{"formula": "clean Cu(111)", "case": "reaction [C2H4S2]H* + HfCl4 → [C2H4S2]HfCl3* + HCl at a full inhibitor layer of 1,2-ethanedithiol (bound by ethanedithiol → C2H5S2* + ½ H2; 6.1 per nm²), less one molecule per cell,, cell footprint 1.48 nm²", "xc": "optB88-vdW//r2SCAN+rVV10", "remark": "not checked against measurements; from a constrained structure, not a true saddle; the products lie above the transition state; the reference layer relaxed to a lower form", "apparent activation energy relative to the separated reactants [eV]": -0.32}
{"formula": "clean TiN (100) facet", "case": "reaction [C4H9S]* + Si2Cl6 → Cl* + [C4H9S]Si(SiCl3)Cl2 at a full inhibitor layer of butanethiol (bound by BuSH → C4H9S* + ½ H2; 5.6 per nm²), less one molecule per cell,, cell footprint 1.78 nm²", "xc": "rev-vdW-DF2//r2SCAN+rVV10", "remark": "not checked against measurements; the reference layer relaxed to a lower form", "apparent activation energy relative to the separated reactants [eV]": 1.79, "energy barrier with respect to the adsorbed state [eV]": 2.20}
{"formula": "amorphous SiO2 surface bearing 4.1 OH groups per nm²", "case": "reaction O-H* + Ru(EtCp)2 → O-Ru(EtCp)* + EtCpH (Ru(EtCp)2 = bis(ethylcyclopentadienyl)ruthenium) at a full inhibitor layer of (dimethylamino)dimethyl(octyl)silane (bound by SiMe2(nOct)(NMe2) + H* → SiC10H23* + C2H7N; 2.8 per nm²), less one molecule per cell,, cell footprint 1.45 nm²", "xc": "ωB97M-V//r2SCAN+rVV10", "remark": "not checked against measurements; an unconfirmed saddle; one patch of a glass that a learned potential made; the reference layer relaxed to a lower form; the slab has a lower form", "apparent activation energy relative to the separated reactants [eV]": 1.25, "energy barrier with respect to the adsorbed state [eV]": 2.23}
{"formula": "clean W(110)", "case": "reaction Hf(OtBu)4 → C16H35HfO4* + H* (by C-H scission; Hf(OtBu)4 = tetrakis(tert-butoxo)hafnium) at a full inhibitor layer of butanethiol (bound by BuSH → C4H9S* + ½ H2; 6.1 per nm²), less one molecule per cell,, cell footprint 1.48 nm²", "xc": "rev-vdW-DF2//r2SCAN+rVV10", "remark": "not checked against measurements; the reference layer relaxed to a lower form", "apparent activation energy relative to the separated reactants [eV]": 2.34, "energy barrier with respect to the adsorbed state [eV]": 3.21, "shift of the transition-state energy by the inhibitor, inhibited less uninhibited surface, each at its best site [eV]": 4.57, "energy change of reaction from isolated reactants to adsorbed products [eV]": 1.60}
{"formula": "clean Ru(0001)", "case": "reaction CoCp2 → C10H9Co* + H* (by C-H scission; CoCp2 = bis(cyclopentadienyl)cobalt) at a full inhibitor layer of butanethiol (bound by BuSH → C4H9S* + ½ H2; 5.7 per nm²), cell footprint 1.57 nm²", "xc": "optB88-vdW//r2SCAN+rVV10", "remark": "not checked against measurements; a structure isn't fully relaxed; from a constrained structure, not a true saddle; the inhibitors move aside, over an unknown barrier", "apparent activation energy relative to the separated reactants [eV]": 4.52, "energy barrier with respect to the adsorbed state [eV]": 5.27, "shift of the transition-state energy by the inhibitor, inhibited less uninhibited surface, each at its best site [eV]": 5.81}
{"formula": "amorphous HfO2 with 6.7 OH per nm²", "case": "reaction O-H* + Hf(NO3)4 → O-Hf(NO3)3* + HNO3 at a full inhibitor layer of bis(dimethylamino)dimethylsilane (bound by SiMe2(NMe2)2 + H* → SiC4H12N* + C2H7N; 1.7 per nm²), 1.19 nm² cell", "xc": "r2SCAN+rVV10", "remark": "not checked against measurements; an unconfirmed saddle; one patch of a glass that a learned potential made", "apparent activation energy relative to the separated reactants [eV]": -1.18, "shift of the transition-state energy by the inhibitor, inhibited less uninhibited surface, each at its best site [eV]": 0.39}